With r2SCAN+rVV10, we obtain for Fm-3m NaCl(110) on Ia-3 Y2O3(110) a work of separation of 1.06 J/m², a shortest distance across of 2.22 Å and an interface dipole of 1.77 eV.
With r2SCAN+rVV10, we obtain for TiN(001) on a CaWO4(112) (scheelite structure) substrate a spacing of 1.97 Å.
Calculations on CaF2(111) [Fm-3m] grown on SrY2O4(001) [Pnma] with r2SCAN+rVV10 with HSE06 band edges yield a valence offset (film less substrate) of -3.28 eV and a conduction offset (film less substrate) of 0.912 eV.
Calculations on P63mc CdS(10-10) on P42/mnm MgF2(110) with r2SCAN+rVV10 yield a work of separation of 0.871 J/m², a shortest distance across of 2.29 Å and an interface dipole of -0.382 eV.
With r2SCAN+rVV10 with HSE06 band edges, we obtain for Mo(110) [Im-3m]/BN(110) [F-43m] (remark: this method failed a lab check: a barrier's change between two metals on one substrate) an electron barrier of 3.00 eV and a hole barrier of 2.80 eV.
With r2SCAN meta-GGA, we obtain for Re3Hf/HfO2 (remark: a learned potential made the glass; this method failed a lab check: effective work function on HfO₂) an effective work function of 3.78 eV.
Calculations on Mo2B(001) [I4/mcm]/Si(100) [Fd-3m] with r2SCAN+rVV10 with HSE06 band edges (remark: this method failed a lab check: a barrier's change between two metals on one substrate) yield an electron barrier of 0.560 eV and a hole barrier of 0.555 eV.
With r2SCAN meta-GGA, we obtain for a Ti8Ga4N(100) slab in P4/mmm a surface energy of 1.85 J/m2.
With r2SCAN meta-GGA, we obtain for a Zr6Al2O(331) slab in Fm-3m a surface energy of 1.87 J/m2.
With r2SCAN+rVV10 with HSE06 band edges, we obtain for Ba2ZrS4(001) [I4/mmm] grown on ZnTiO3(10-14) [R-3] a valence offset (film less substrate) of 2.03 eV and a conduction offset (film less substrate) of -1.37 eV.
With r2SCAN+rVV10 with HSE06 band edges, we obtain for Pm-3m ScRh3(111) on P63mc AlN(11-20) (remark: this method failed a lab check: a barrier's change between two metals on one substrate) an electron barrier of 3.05 eV and a hole barrier of 2.60 eV.
Calculations on the TiN(110)/GeS monolayer junction with r2SCAN+rVV10 (remark: the sheet didn't stay whole) yield a unrelaxed work of separation of 3.04 J/m², a spacing of 2.06 Å, a work function of the contact of 3.06 eV and a change of vacuum level on adding the sheet of 1.50 eV.
Calculations on NaMgF3(001) [Pnma] on a CaP(10-10) [P-62m] substrate with r2SCAN+rVV10 yield a work of separation of 1.66 J/m², a shortest distance across of 2.26 Å and an interface dipole of 0.331 eV.
With r2SCAN+rVV10, we obtain for NaCl(100) [Fm-3m] on a Sm2O2Te(103) [I4/mmm] substrate, coincidence cell 2 a work of separation of 0.574 J/m², a shortest distance across of 2.28 Å and an interface dipole of -0.783 eV.
Calculations on alumotantite (aluminium tantalate) with r2SCAN meta-GGA yield an energy given off on taking up solid Ni of 0.00 eV per Ni atom and a mass that the first step takes up as Ni of 0.0 %.
With r2SCAN+rVV10, we obtain for LaMg3(111) [Fm-3m] on an AlF3(0001) [R-3c] substrate a shortest distance across of 1.96 Å and an interface dipole of -2.46 eV.
With r2SCAN+rVV10, we obtain for Fm-3m NaCl(100) on Fm-3m Xe(100) a work of separation of 0.111 J/m², a shortest distance across of 3.66 Å and an interface dipole of 0.128 eV.
With r2SCAN meta-GGA, we obtain for the Si(111)/Sn interface an interface energy of 0.486 J/m².
Calculations on CeO2(110) [Fm-3m] on a SiGe(110) [F-43m] substrate with r2SCAN+rVV10 yield a work of separation of 2.25 J/m², a shortest distance across of 1.65 Å and an interface dipole of -1.54 eV.
Calculations on P6/mmm TiB2(0001) on P63/mmc Ti(10-11), fit 4 with r2SCAN+rVV10 yield a work of separation of 8.81 J/m², a shortest distance across of 2.29 Å and a contact potential of 2.22 eV.
Calculations on P63/mmc Nb2GaC(0001) on P63mc AlN(0001)B, fit 2 with r2SCAN+rVV10 yield a shortest distance across of 2.41 Å and an interface dipole of 1.09 eV.
With r2SCAN+rVV10 with HSE06 band edges, we obtain for Fm-3m CaS(100) on Pmc21 ScAlN2(110) [wurtzite (10-10)] a valence offset (film less substrate) of -0.0712 eV and a conduction offset (film less substrate) of -0.886 eV.
With r2SCAN+rVV10, we obtain for YF3(101) [Pnma] on a Ge(111) [Fd-3m] substrate a work of separation of 0.610 J/m², a shortest distance across of 1.89 Å and an interface dipole of -0.687 eV.
With HSE06 hybrid DFT, we obtain for Th3GeO4 in R-3m a computed band gap of 0.57 eV.
With r2SCAN meta-GGA, we obtain for Ti2Ta2AlC3 MAX phase a bulk modulus of 206 GPa.
With r2SCAN+rVV10, we obtain for CuAu(101) on a HfO2(100) (polar orthorhombic hafnia structure) substrate (remark: this method failed a lab check: a work of adhesion's change between two substrates) a work of separation of 0.850 J/m², a work of adhesion (at most twice the metal's surface energy) of 0.851 J/m² and a contact angle of 113 degrees.
With r2SCAN+rVV10, we obtain for DyH2(110) [Fm-3m] on a ZnS(110) [F-43m] substrate a shortest distance across of 2.69 Å and an interface dipole of -2.43 eV.
With r2SCAN+rVV10, we obtain for NaCl(100) [Fm-3m] on a LiI(100) [Fm-3m] substrate a work of separation of 0.171 J/m², a shortest distance across of 2.52 Å and an interface dipole of -0.334 eV.
Calculations on ZnSe(110) [F-43m] grown on SnO2(110) [P42/mnm], coincidence cell 2 with r2SCAN+rVV10 with HSE06 band edges yield a valence offset (film less substrate) of 1.85 eV and a conduction offset (film less substrate) of 1.34 eV.
Calculations on Fe(100) [Im-3m] on a BaZrO3(100) [Pm-3m] substrate with r2SCAN+rVV10 (remark: this method failed a lab check: work of separation) yield a work of separation of 2.35 J/m².
With r2SCAN+rVV10, we obtain for SiTe2(10-10) [P-3m1] on a LiH(100) [Fm-3m] substrate (remark: this method failed a lab check: work of separation) a work of separation of 0.155 J/m².
With r2SCAN meta-GGA, we obtain for a Lu2Zr4Ga3N3(010) slab in Cmcm a work function of 3.55 eV.